DFT results

crystal	symmetry	case	theory	remark	¹³C hyperfine A-tensor eigenvalue closest to zero [MHz]	middle principal component of the carbon-13 HFC tensor (ordered by magnitude) [MHz]	largest-magnitude principal component of the carbon-13 HFC tensor [MHz]	core spin-polarisation contribution to the ¹³C Fermi contact term [MHz]
3C-SiC	F-43m	Au on Si's site, 3C polytype, charge +1, spin 1, about C1 symmetry, nucleus: C with 4 Si at 1.88 to 1.89 Å, 5.48 Å from the atom with the most spin, mean of 2 alike	HSE06	the ground state is unsure	5.23	5.27	11.7	-2.18
C	Fd-3m	Al on C's site next to Mg on C's site, charge 0, spin 1/2, about Cs symmetry, nucleus: C with 4 C at 1.53 to 1.55 Å, 2.43 Å from the atom with the most spin, mean of 2 alike	HSE06	-	7.74	7.96	16.0	-2.77